titanium monosilicide (space group Pnma, #62), site-exchange disorder, chemical long-range order 0.50 on a scale from 0 for random to 1 for ordered, stationary atoms, mean over directions / LDA + Kubo-Greenwood on PBEsol geometries (remark: not checked against measurements; run without spin, though such a defect may be magnetic; the lattice partly rebuilt itself on relaxing; a cell changed shape, which a film might not allow) / residual resistivity: 186 μΩ cm
rhodium (space group Fm-3m, #225), carbon atoms inserted at random interstitial positions, 2.9 defects per 100 lattice sites, static lattice, directionally averaged / LDA + Kubo-Greenwood on PBEsol geometries (remark: not checked against measurements) / residual resistivity: 5.3 μΩ cm / residual resistivity per defect concentration: 1.8 μΩ cm per % of sites